Simulation summary

- monoclinic Mg₂NiO₃ [C2/m]: HSE06 theoretical E_gap 5.35 eV
- tetragonal RbBC₄N₄ [I4₁/a]: r2SCAN theoretical E_gap 6.71 eV
- monoclinic CaBiCuSe₃ [P2₁/m]: HSE06 theoretical E_gap 1.70 eV
- orthorhombic Cu₃O₂(SeO₄) [Cmc2₁]: HSE06 theoretical E_gap 0.00 eV
- Co2WGa [P4/mmm]: r2SCAN theoretical E_gap 0.00 eV
- orthorhombic Li₂ZnPdF₈ [Cmmm]: HSE06 theoretical E_gap 3.43 eV
- monoclinic LiInMo₂O₈ [C2/c]: GW (G₀W₀@r2SCAN) theoretical E_gap 4.68 eV
- monoclinic Bi₂GeO₅ [Cm]: HSE06 theoretical E_gap 3.06 eV [lab value: Bi2GeO5 (orthorhombic, Cmc21): optical gap 3.35 eV (powder, nanostructure, from absorption edge near 370 nm, nanosheet microflowers, UV-vis diffuse reflectance)]
- BaMg2P2 [P-3m1]: HSE06 theoretical E_gap 1.79 eV
- Y2ZnSe4 [Fd-3m]: HSE06 theoretical E_gap 1.06 eV
- tetragonal Sr₄HgF₁₀ [I4/m]: HSE06 theoretical E_gap 5.72 eV
- CuRuO3F [P-1]: HSE06 theoretical E_gap 1.95 eV
- monoclinic CsUBS₄ [P2₁/m]: HSE06 theoretical E_gap 2.12 eV
- monoclinic RbK₂SnSb₃ [Cm]: r2SCAN+rVV10 theoretical E_gap 0.00 eV
- monoclinic Ag₂ZnFeO₄ [P2/m]: HSE06 theoretical E_gap 0.00 eV
- trigonal AgMnSe₂ [P3m1]: r2SCAN theoretical E_gap 0.00 eV
- hexagonal K₅Ni₃N₃ [P-62m]: HSE06 theoretical E_gap 0.00 eV
- monoclinic Pa₂PuS₃ [C2/m]: HSE06 theoretical E_gap 0.00 eV
- trigonal Ce₆TiSi₂S₁₄ [P3]: r2SCAN theoretical E_gap 0.50 eV
- Sn6As2Te3S [C2/m]: HSE06 theoretical E_gap 0.00 eV
- KBaGaF6 [P312]: r2SCAN theoretical E_gap 6.79 eV
- monoclinic Cs₂Pt(CN)₄Br₂ [C2/c]: HSE06 theoretical E_gap 3.52 eV
- GeO2 [R32]: HSE06 theoretical E_gap 5.39 eV [lab value: GeO2 (rutile, P42/mnm): band gap 4.68 eV]
- tetragonal VCr₃Ir₁₂ [P4/mmm]: r2SCAN theoretical E_gap 0.00 eV
- RbNiThS3 [Cmcm]: r2SCAN+rVV10 theoretical E_gap 0.76 eV
- trigonal Cs₃RbTe₂O₈ [P-3m1]: r2SCAN theoretical E_gap 3.76 eV
- trigonal Pa₂H₂SeS [P-3m1]: HSE06 theoretical E_gap 0.00 eV
- monoclinic CuN₄O₁₀ [P2₁/m]: HSE06 theoretical E_gap 3.41 eV
- rhombohedral RbLaCo₂Cl₈ [R-3]: r2SCAN+U+rVV10 theoretical E_gap 3.23 eV
- CrSnRuO6 [P42nm]: HSE06 theoretical E_gap 1.12 eV
- NpPuBr5 [P21/m]: HSE06 theoretical E_gap 0.69 eV
- orthorhombic MnRuAs₂ [Pmn2₁]: HSE06 theoretical E_gap 0.00 eV